Calculated properties

corundum (Al₂O₃), Oᵢ-Oᵢ pair, charge -1, spin 1/2, about C1 symmetry, nucleus: O with 3 Al at 1.85 to 1.91 Å and 1 O at 1.90 Å, part of the defect and with the most spin by HSE06 (remark: this charge is never the stable one) -> net p spin on the atom (in its PAW sphere) 0.417 electrons
β-Si3N4 (space group P63/m), O on N's site next to a vacancy of N, charge +1, spin 1/2, on the N site with 3 Si at a mean 1.73 Å and the N site with 3 Si at a mean 1.74 Å, about Cs symmetry, nucleus: N with 3 Si at 1.75 to 1.77 Å, 3.89 Å from the atom with the most spin by HSE06 (remark: this charge is never the stable one) -> net p spin on the atom (in its PAW sphere) 0.002 electrons
monoclinic HfO₂, Al(Hf)-V(O) pair, charge 0, spin 1/2, on the O site with 3 Hf at a mean 2.08 Å, about C1 symmetry, nucleus: O with 1 Al at 1.91 Å and 2 Hf at 2.03 to 2.05 Å, 3.69 Å from the atom with the most spin by HSE06 -> net p spin on the atom (in its PAW sphere) 0.012 electrons
wurtzite GaN (space group P63mc), Fe on Ga's site, charge -1, spin 2, about Cs symmetry, nucleus: N with 3 Ga at 1.90 to 1.91 Å and 1 Fe at 2.06 Å, 2.06 Å from the atom with the most spin by HSE06 -> net p spin on the atom (in its PAW sphere) 0.021 electrons
quartz (SiO₂) (space group P3₂21), N(O)-N(O) pair, charge +1, spin 1/2, about C1 symmetry, nucleus: O with 2 Si at 1.60 to 1.62 Å, 2.74 Å from the atom with the most spin by HSE06 -> net p spin on the atom (in its PAW sphere) 0.017 electrons
InGaZnO4 (space group P2/m), F on O's site next to interstitial F, Ga and Zn ordered in rows, charge +2, spin 1, on the O site with 2 Ga and 2 Zn at a mean 1.99 Å, about C1 symmetry, nucleus: O with 1 Ga at 1.90 Å and 2 Zn at 2.00 Å, 6.61 Å from the atom with the most spin by HSE06 (remark: the defect's images may have set the spin's place) -> net p spin on the atom (in its PAW sphere) 0.386 electrons
AlN, Ge(Al) defect, charge 0, spin 1/2, about Cs symmetry, nucleus: N with 3 Al at 1.86 to 1.89 Å and 1 Ge at 2.00 Å, 2.0 Å from the atom with the most spin by HSE06 (remark: this charge is never the stable one) -> net p spin on the atom (in its PAW sphere) 0.073 electrons
anatase TiO2 (space group I41/amd), Cu on Ti's site, charge 0, spin 3/2, about C2v symmetry, nucleus: O with 3 Ti at 1.92 to 2.00 Å, 3.83 Å from the atom with the most spin, mean of 4 alike by HSE06 (remark: a lower, rearranged state exists) -> net p spin on the atom (in its PAW sphere) 0.031 electrons
ordered Hf₀.₅Zr₀.₅O₂ (space group Pc), Cu(Hf) defect, polar orthorhombic phase, Hf and Zr in alternate (001) planes, charge 0, spin 3/2, about C1 symmetry, nucleus: O with 1 Cu at 1.96 Å and 2 Zr at 2.03 to 2.15 Å, 1.96 Å from the atom with the most spin by HSE06 (remark: a lower, rearranged state exists) -> net p spin on the atom (in its PAW sphere) 0.185 electrons